First-principles data

Calculations on barium fluorogermanate (BaGeF6) [No. 166] with PBEsol yield a shear modulus (Hill average) of 26.10 GPa, a Young's modulus (Hill average) of 68.14 GPa, an elastic constant C11 of 95.96 GPa, an elastic constant C12 of 42.72 GPa and an elastic constant C13 of 31.04 GPa.